Calculated properties

alpha-quartz silica, Cu–Al complex (Cu_i–Al_Si), charge +1, C1 symmetry, local vibrational mode: the 2nd highest of 2, mostly of atoms other than the defect's Al, in a phonon gap by PBEsol at r²SCAN's lattice (remark: its lab check passed, but had no case like this; may lie within the host's longitudinal optical band) → vibrational frequency in the harmonic approximation 881 cm⁻¹
NH2/H-terminated Si(100)-(2×1) (one of each per dimer, all NH2 on the same side of the dimer row), band of the wag of NH2 bonded to Si (4 modes per cell) at the reacting site before the step N-H* + MoO2Cl2 → N-MoO2Cl* + HCl, 1.2 nm² cell by r²SCAN+rVV10 → harmonic freq. (intensity-weighted avg.) 534 cm⁻¹, harmonic vibrational frequency upon H-to-D isotopic substitution 430 cm⁻¹